{"formula": "ordered InTe0.5Se0.5", "sg": "P3m1, no. 156", "xc": "BEEF-vdW", "formation energy [eV per atom]": -0.42}
{"formula": "Sn3Ag3Y3SrBa2", "sg": "Imm2, no. 44", "xc": "HSE12", "theoretical band gap [eV]": 0.00}
{"formula": "CoPt4Ni8", "sg": "C2/m", "xc": "EAM (force field)", "remark": "without LO-TO splitting", "highest zone-center phonon frequency [cm⁻¹]": 275}
{"formula": "ZrSeS", "sg": "P-4m2, no. 115", "case": "in the TiSeS lattice", "xc": "GGA-PBEsol", "density of states within about 0.4 eV of the Fermi level [states/eV per atom]": 0.192}
{"formula": "Sn2Cu3NiCo2", "sg": "Pm, no. 6", "case": "uniaxial [001] strain of -0.5%", "xc": "SevenNet-0 (machine-learned potential)", "energy relative to the unstrained cell [meV/atom]": 0.107, "uniaxial stress, positive in tension [GPa]": -0.512}
{"formula": "HfZrTi2Mn2Ru2", "sg": "P-4m2", "xc": "SevenNet-l3i5 (machine-learned potential)", "shear modulus (Hill average) [GPa]": 26.33, "Young's modulus (Hill average) [GPa]": 75.47, "elastic constant C11 [GPa]": 222.1, "elastic constant C12 [GPa]": 192.6, "elastic constant C13 [GPa]": 150.0, "elastic constant C33 [GPa]": 264.4}
{"formula": "Au9CuNi2", "sg": "Cmmm", "xc": "GGA-PBEsol", "formation energy [eV per atom]": 0.01}
{"formula": "ordered Ba0.5Ca0.5TiO3", "sg": "Pmm2, no. 25", "case": "in the BaSrTi2O6 lattice", "xc": "GW (G0W0 from PBE)", "theoretical smallest direct gap [eV]": 4.213}
{"formula": "Pt2Rh3Fe2", "sg": "C2/m, no. 12", "xc": "PET-OMat-S (machine-learned potential)", "remark": "not the ground state; without LO-TO splitting", "highest zone-center phonon frequency [cm⁻¹]": 217}
{"formula": "AgY2Mg", "sg": "Amm2, no. 38", "xc": "r²SCAN", "density of states within about 0.2 eV of the Fermi level [states/eV per atom]": 1.241, "mean Fermi velocity [10⁵ m/s]": 2.507, "energy relative to the P4/mmm structure [meV/atom]": 93.78}
{"formula": "Cu3RuMg4", "sg": "P4/mmm, no. 123", "xc": "r²SCAN", "volume [Å³ per atom]": 15.0}
{"formula": "LaCsTe2", "sg": "P63/mmc, no. 194", "xc": "r²SCAN", "theoretical smallest direct gap [eV]": 2.438}